DFT results

| Crystal | System | Functional | Remark | Result |
|---|---|---|---|---|
| TiN(001)/m-HfO2(010)/TiN(001) stack | model's 36 Ti atoms bonded to six N in the electrode in a stack | PBEsol on r²SCAN geometries | atoms' shifts narrowly missed their lab check; one small model of the interface; the stack has a lower, rebuilt form | mean initial-state Ti 2p binding energy shift relative to the electrode-interior average -0.10 eV; minimum initial-state contribution to the Ti 2p binding-energy shift, measured from the mean line inside the electrode -0.26 eV; max. initial-state Ti 2p BE shift vs. the mean BE inside the electrode 0.03 eV |
| α-cristobalite SiO2(101) with 4.9 single Si-OH groups per nm² | reaction O-Ru(C5H5)* + H2O → O-Ru(OH)* + CpH (co-reactant's ligand exchange; following O-H* + RuCp2 → O-Ru(C5H5)* + CpH; the grafted Ru is bonded to one O and one OH of the surface), A = 1.63 nm² per surface cell | transition-state theory on RPBE//r²SCAN+rVV10 | r2SCAN+rVV10 missed its lab check on barriers; a lower path may exist; a spin crossing wasn't calculated; the products lie above the transition state | log₁₀ of the rate of crossing the barrier from the gas, per free site, in s⁻¹, at p = 1 Torr and T = 200 °C -7.2; log₁₀ of the rate of crossing the barrier from the gas, per free site, in s⁻¹, at p = 1 Torr and T = 300 °C -5.8; log₁₀ of the rate of crossing the barrier from the gas, per free site, in s⁻¹, at p = 1 Torr and T = 400 °C -4.7; log10 k (s⁻¹) for barrier crossing from the adsorbed state, 100 °C -4.1; log10 k (s⁻¹) for barrier crossing from the adsorbed state, 200 °C -0.8; log10 k (s⁻¹) for barrier crossing from the adsorbed state, 300 °C 1.4 |
| SiH4 adsorbed on TiN(111), with a full layer of O in the places of the next N, and H on one O in three | coverage 1.08 per nm², intact | RPA@PBEsol//r²SCAN+rVV10 | not checked against measurements; an idealized termination | ΔE_ads (negative means binding) -0.25 eV |
| a-In–Ga–Zn–O with cation ratio In:Ga:Zn = 3:1:1 | In atom (bonded to 6 O; 3.97 Å from the defect) at an O vacancy holding one H (charge -1; as H on metal; the missing O was bonded to 3 In; nearest metals In at 1.8 Å, In at 2.0 Å, In at 2.5 Å, Zn at 2.6 Å and In at 3.6 Å) | r²SCAN | such values missed their lab check, which had only other elements; a learned potential made the glass; metals trap two of the electrons, and in HSE06 such forms are almost never as stable as charge +1 | quadrupole coupling constant C_Q of ¹¹⁵In -176 MHz; quadrupolar asymmetry parameter ηQ 0.46 |
| initially bare monoclinic HfO2(-111), then modified (added HCl: 3.1 per nm²) | recoil ejection of Cl from the surface, PKA: outermost Cl with 1 Cl–Hf bond to the surface, direction: outward normal, cell: 1.31 nm², temperature: 0 K | RPBE on r²SCAN geometries | not checked against measurements | unrelaxed removal energy of neutral Cl (all atoms fixed) 5.20 eV |
| surface-bound SiBr2 on silicon-terminated tetragonal WSi2(112) | - | detailed balance with unit sticking on r²SCAN+rVV10//rev-vdW-DF2 | the same calculation in rev-vdW-DF2 missed its lab check on binding energies | common logarithm of the desorption rate coefficient k_des in s⁻¹ at 200 °C -10.3; common logarithm of the desorption rate coefficient k_des in s⁻¹ at 300 °C -5.6; common logarithm of the desorption rate coefficient k_des in s⁻¹ at 400 °C -2.2 |
| one Zr adatom on free-standing monolayer h-BN with a four-atom hole (one N and its three neighbours) whose 6 rim atoms are replaced by O | - | HSE06+rVV10 on r²SCAN+rVV10 geometries | the same calculation in r2SCAN+rVV10 missed its lab check | E_bind at the most favourable binding site, free-atom reference, positive when bound 1.63 eV; lowest-energy-site energy with respect to an adatom on the pristine monolayer -0.52 eV |
| hydroxyl-terminated wurtzite ZnO(0001) with bridging OH at a surface density of 5.6 nm⁻² | surface O atom (bonded to H and 2 Zn; donating an H bond to O; 0.2 Å above the adsorbate-free surface's top heavy atom; one of 2 alike) beside the adsorbed product of the step OH* + MeSO3H → O3SMe* + H2O, coverage = 0.92/nm2 | r²SCAN on r²SCAN+rVV10 geometries | the slab has an unscreened polarization field; the product may have lower forms | ground-state Bader charge of O -1.30 e; net Bader charge of the core-ionized oxygen atom, core-hole charge included -0.80 e |